First-principles data

| formula | symmetry | system | method | remark | result |
|---|---|---|---|---|---|
| Al8NP7 | P-4m2 | - | GGA-PBEsol | doubtful | static εr 11.3 |
| pyroxene-type BiGaO3 | - | - | PET-OMAD-S (machine-learned potential) | - | average volume per atom 13.8 Å³ per atom |
| Hg4OTe3 | P3m1 | - | GGA-PBEsol | without LO-TO splitting | ω_max(Γ) 398 cm-1 |
| ordered Ta0.5Nb0.5N | P-6 | - | GGA-PBEsol | - | average DOS within approximately ±0.4 eV of the Fermi level 0.168 states/eV per atom; arithmetic mean of the Voigt and Reuss shear moduli 186.7 GPa; Young's modulus E in the Hill approximation 469.0 GPa; stiffness matrix element C11 536.0 GPa; stiffness matrix element C12 219.1 GPa; stiffness matrix element C13 173.9 GPa |
| Ga2SSe2 | Imm2 | -1% biaxial strain in the (001) plane | PBEsol on HSE06 bands + SOC | - | orientation-averaged electron mobility at 300 K 369.2 cm² V⁻¹ s⁻¹; mean electron mobility in the plane of strain at 300 K 369.8 cm² V⁻¹ s⁻¹; out-of-plane component of the electron mobility μn under in-plane strain (300 K) 368.1 cm² V⁻¹ s⁻¹; hole mobility μh at 300 K (averaged over directions) 14.12 cm² V⁻¹ s⁻¹; mean in-plane hole mobility at 300 K (plane of strain) 16.11 cm² V⁻¹ s⁻¹; hole drift mobility perpendicular to the plane of strain (T = 300 K) 10.13 cm² V⁻¹ s⁻¹ |
| NaAlP2SeS5 | P1 | - | HSE06+D3 | - | highest Γ-point phonon frequency of the simulation cell 578.8 cm-1; ΔH_mix relative to NaAlP2Se6 (C2) and NaAlP2S6 (C2) 3.501 meV atom⁻¹ |
| MgZn3Zr4Rh4 | I4mm | -0.8% uniaxial strain along [001] | HSE | - | calculated band gap Eg 0.00 eV |
| K2RhO2F | P-3m1 | - | PET-OMat-S (machine-learned potential) | without LO-TO splitting | ω_max(Γ) 487 cm-1 |
| BaCu3 | R-3m | - | r2SCAN+SOC | - | average DOS within approximately ±0.2 eV of the Fermi level 0.428 states/eV per atom |
| Mg4IrAgSn2 | P-6m2 | - | MS-PBEl | - | average DOS within approximately ±0.2 eV of the Fermi level 0.246 states/eV per atom |
| Na2SrGeCl6 | R3 | on the lattice of Ag2SrGeCl6 | evGW0@PBEsol | - | calculated smallest valence-to-conduction band gap at the same k-point 6.245 eV |
| BaLaNO | Cm | - | r²SCAN | doubtful | static εr 73.4 |
| RbCdBiF6 | P312 | - | GGA-PBEsol | without LO-TO splitting | ω_max(Γ) 416 cm-1 |
| SiGe7 | P-4m2 | at 2 GPa | r²SCAN | - | lowest optical phonon frequency at Γ (imaginary shown as negative) 74.30 cm-1 |
| Tl2PtBr5F | I4mm | - | SevenNet-0 (machine-learned potential) | - | average volume per atom 30.2 Å³ per atom |
| V4NbSi4 | I4/m | - | GGA-PBEsol | - | ΔHf -0.15 eV atom⁻¹ |
| C2GeSi9 | P3m1 | - | GGA-PBEsol | - | average volume per atom 16.8 Å³ per atom |
| calcium dioxide | C2/c | biaxial ε∥ = -3%, (001) plane | GGA-PBEsol | without LO-TO splitting | ω_max(Γ) 903 cm-1 |
| Heusler Co2FeSi | - | biaxial ε∥ = +1.5%, (001) plane | GGA-PBEsol | without LO-TO splitting | ω_max(Γ) 326 cm-1 |
| HfZrNbTe6 | P3m1 | biaxial ε∥ = +1.6%, (0001) plane | rVV10 | - | average DOS within approximately ±0.2 eV of the Fermi level 0.508 states/eV per atom; strain energy Es 3.693 meV atom⁻¹; mean in-plane stress σ∥ (positive = tensile) 1.284 GPa |
| Li2MgI4 | Cmmm | - | r²SCAN | - | lowest optical phonon frequency at Γ (imaginary shown as negative) 48.25 cm-1; mean clamped-ion dielectric constant 3.780; long-wavelength index of refraction (isotropic average) 1.944 |
| ScGaN2 | R-3m | +0.8% uniaxial strain along [11-20] | SCAN+rVV10 | - | average volume per atom 10.4 Å³ per atom |
| Zr8TaW | P-1 | - | GGA-PBEsol | - | ΔHf 0.07 eV atom⁻¹ |
| ordered Cs1.5Rb0.5Te | P-4m2 | - | GGA-PBEsol | - | me* 0.31 m0 |